HISS predicts that Ge incorporated on the Ga sublattice (site 1 of 3) in MnGa in R-3m, rhombohedral (substitution level 1/13) has a density of states within about 0.4 eV of the Fermi level of 0.407 states/eV per atom, a spin polarisation near the Fermi level of -33.80 %, a net spin moment of the cell of 46.59 μB and a largest spin moment on one atom of 3.876 μB. HSE06 predicts that Nb incorporated on the Ti sublattice in Zr2TiGa2 in C2/m, monoclinic (substitution level 1/7) has a density of states within about 0.4 eV of the Fermi level of 0.649 states/eV per atom. HSE06 gives Te substituting for P in In4N2PAs in P3m1 (1 in 4) a density of states within about 0.4 eV of the Fermi level of 0.060 states/eV per atom. HISS gives a neutral missing Au atom (10-fold site) in Au7AgGa2Sb2 in I4/mmm, tetragonal (24-atom host supercell) a density of states within about 0.4 eV of the Fermi level of 0.317 states/eV per atom. PBEsol predicts that Co incorporated on the Ni sublattice (site 4 of 5) in NbNi14Zn in P4/mmm, tetragonal (substitution level 1/28) has a density of states within about 0.4 eV of the Fermi level of 1.345 states/eV per atom, a spin polarisation near the Fermi level of -42.88 %, a net spin moment of the cell of 11.3 μB and a largest spin moment on one atom of 1.042 μB. optB86b-vdW predicts that SrRh2P2 in I4/mmm has a density of states within about 0.4 eV of the Fermi level of 0.664 states/eV per atom. vdW-DF-cx predicts that HfCoSi in Pnma has a density of states within about 0.4 eV of the Fermi level of 0.681 states/eV per atom. GAM gives C incorporated on the B sublattice (4-fold site) in VB3 in C2/m, monoclinic (substitution level 1/18) a density of states within about 0.4 eV of the Fermi level of 0.171 states/eV per atom. AM05 gives L12 TaIr3 a density of states within about 0.4 eV of the Fermi level of 0.408 states/eV per atom. r²SCAN predicts that a neutral missing Fe atom (3-fold site) in Fe2SnBiO6 in R3, rhombohedral (40-atom host supercell) (remark: not the ground state) has a density of states within about 0.4 eV of the Fermi level of 0.273 states/eV per atom, a spin polarisation near the Fermi level of -99.98 %, a net spin moment of the cell of 34 μB and a largest spin moment on one atom of 3.948 μB. r²SCAN gives Co substituting for Ni in Ti3Ni in Imm2 (1 in 9) a density of states within about 0.4 eV of the Fermi level of 1.094 states/eV per atom. MS1 predicts that Sc7CBr12 in R3 has a density of states within about 0.4 eV of the Fermi level of 0.376 states/eV per atom. r2SCAN+SOC predicts that Ta3Ir5 in Cmmm, orthorhombic has a density of states within about 0.4 eV of the Fermi level of 0.635 states/eV per atom. PBEsol gives Sc incorporated on the Co sublattice in α′-CoFe (Sc doping level: 3.7%) a density of states within about 0.4 eV of the Fermi level of 0.833 states/eV per atom, a spin polarisation near the Fermi level of -61.86 %, a net spin moment of the cell of 117.4 μB and a largest spin moment on one atom of 2.780 μB. HSE12s gives neutral antisite Au on the Sc sublattice (14-fold site) in MgSc3Au2 in P4/mmm, tetragonal (54-atom host supercell) a density of states within about 0.4 eV of the Fermi level of 0.551 states/eV per atom. r²SCAN predicts that Fe2Rh6B in Fm-3m, cubic has a density of states within about 0.4 eV of the Fermi level of 0.663 states/eV per atom, a spin polarisation near the Fermi level of 16.40 % and a largest spin moment on one atom of 3.575 μB.